cubic Y2O3 [Ia-3], H_i center, charge 0, spin 1/2, about C3 symmetry, nucleus: Y with 6 O at 2.27 to 2.29 Å, 4.38 Å from the atom with the most spin, mean of 3 alike; PBEsol on HSE06 geometries (remark: this charge is never the stable one; the isotropic part lacks core polarization); ⁸⁹Y Fermi contact coupling a_iso: -3.95 MHz; axial component b of the ⁸⁹Y hyperfine tensor (where A∥ = a + 2b): -0.56 MHz